DFT results

* (11-20)-oriented Ag<sub>2</sub>PdSn surface [P-6m2, no. 187], 9.0 Å film: r²SCAN nearest-neighbor distance averaged over all atoms 2.766 angstrom, z<sub>max</sub> − z<sub>min</sub> of the slab's atomic positions 9.402 angstrom, smallest interatomic separation 2.596 angstrom
* (001)-oriented MgIr<sub>2</sub>O<sub>6</sub> surface [P4<sub>2</sub>/mnm, no. 136], 9.3 Å film: r²SCAN nearest-neighbor distance averaged over all atoms 1.874 angstrom, z<sub>max</sub> − z<sub>min</sub> of the slab's atomic positions 8.790 angstrom, smallest interatomic separation 1.772 angstrom
* HgIrCl6 [C2], sheet, 1 layer: r²SCAN+D3(BJ) nearest-neighbor distance averaged over all atoms 2.370 angstrom, thickness excluding van der Waals radii 2.692 angstrom, cell length a 6.486 angstrom
* (010)-oriented Au<sub>4</sub>Al surface [Cmmm, no. 65], 14.6 Å film: r²SCAN nearest-neighbor distance averaged over all atoms 2.599 angstrom, z<sub>max</sub> − z<sub>min</sub> of the slab's atomic positions 12.90 angstrom, smallest interatomic separation 2.562 angstrom
* (10-10)-oriented CdCo<sub>2</sub>F<sub>6</sub> surface [P-31m, no. 162], 4.5 Å film: HSE06 nearest-neighbor distance averaged over all atoms 1.949 angstrom, z<sub>max</sub> − z<sub>min</sub> of the slab's atomic positions 3.230 angstrom, smallest interatomic separation 1.886 angstrom
* (010)-oriented pyrite-type palladium diselenide surface, 12.0 Å film: PBEsol nearest-neighbor distance averaged over all atoms 2.460 angstrom, z<sub>max</sub> − z<sub>min</sub> of the slab's atomic positions 10.81 angstrom, smallest interatomic separation 2.403 angstrom
* (110)-oriented Sc<sub>4</sub>TiIn<sub>5</sub> surface [P4/mmm, no. 123], 8.8 Å film: r²SCAN nearest-neighbor distance averaged over all atoms 3.053 angstrom, z<sub>max</sub> − z<sub>min</sub> of the slab's atomic positions 6.884 angstrom, smallest interatomic separation 2.850 angstrom
* (10-10)-oriented WTi<sub>2</sub>O<sub>6</sub> surface [P-31m, no. 162], 4.3 Å film: r²SCAN nearest-neighbor distance averaged over all atoms 1.911 angstrom, z<sub>max</sub> − z<sub>min</sub> of the slab's atomic positions 2.735 angstrom, smallest interatomic separation 1.885 angstrom
* monoclinic AgO3Se [P2_1/m, monoclinic], 2D form, 2 ML: r²SCAN+D3(BJ) nearest-neighbor distance averaged over all atoms 1.797 angstrom, thickness excluding van der Waals radii 12.19 angstrom, avg. interlayer spacing 7.358 angstrom
* (10-11)-oriented SrAs<sub>2</sub>O<sub>6</sub> surface [P6<sub>3</sub>/mcm, no. 193], 5.9 Å film: HSE06 nearest-neighbor distance averaged over all atoms 1.811 angstrom, z<sub>max</sub> − z<sub>min</sub> of the slab's atomic positions 5.682 angstrom, smallest interatomic separation 1.636 angstrom
* (10-10)-oriented LaAg<sub>3</sub>Sb<sub>2</sub> surface [P-3m1, no. 164], 12.0 Å film: r²SCAN nearest-neighbor distance averaged over all atoms 2.834 angstrom, z<sub>max</sub> − z<sub>min</sub> of the slab's atomic positions 10.97 angstrom, smallest interatomic separation 2.651 angstrom
* (110)-oriented HfTa<sub>5</sub>Mo<sub>4</sub> surface [P4/mmm, no. 123], 4.5 Å film: r²SCAN nearest-neighbor distance averaged over all atoms 2.623 angstrom, z<sub>max</sub> − z<sub>min</sub> of the slab's atomic positions 2.142 angstrom, smallest interatomic separation 2.551 angstrom